Simulation summary

crystal; system; functional; remark; shortest bond from adsorbate N to surface Hf [Å]; largest change in N-O bond length on adsorption [Å]; largest change in N-N bond length on adsorption [Å]
N2O adsorbed on amorphous HfO2 with 6.7 OH per nm²; coverage 0.84 per nm², intact; r2SCAN+rVV10; one small patch, and a learned potential made the glass; 2.83; -0.003; -0.001